Computed values

## clean W(110) surface, C atom (bonded to 2 O, and to 2 W of the surface) of intact adsorbed CO2, coverage 0.88 × 10¹⁴ cm⁻²
r2SCAN+rVV10 results
remark: at best metastable, as a reacted form is lower
shortest C–O bond: 1.30 Å
largest bonded C–O distance: 1.39 Å
shortest C–W bond length to the surface: 2.10 Å
longest adsorbate–surface C–W bond: 2.35 Å
height along the surface normal, measured from the adsorbate-free slab's topmost heavy atom: 1.5 Å

## gaseous V(O)H2⁻, triplet, anion of: dihydridooxovanadium
ωB97X-D3(BJ) results
harmonic normal-mode frequency no. 1 of 6 counted from the lowest: 408 cm⁻¹
harmonic normal-mode frequency no. 2 of 6 counted from the lowest: 447 cm⁻¹
harmonic normal-mode frequency no. 3 of 6 counted from the lowest: 593 cm⁻¹
harmonic normal-mode frequency no. 4 of 6 counted from the lowest: 1027 cm⁻¹
harmonic normal-mode frequency no. 5 of 6 counted from the lowest: 1412 cm⁻¹
harmonic normal-mode frequency no. 6 of 6 counted from the lowest: 1442 cm⁻¹